* [Mn(C2H3O2)2(H2O)3] (solvent: water), distorted octahedral, sextet, ligand bound by 3 carboxyl O; ligand, in any protonation state: acetate: ωB97M-V/SMD//B3LYP-D4 with no outer waters smallest Wiberg bond index for carboxy O atoms bound to Mn 0.15, max WBI(Mn–O_carboxyl) 0.21, lowest Mn–O(H2O) WBI 0.14, WBI_max(Mn–OH₂) 0.15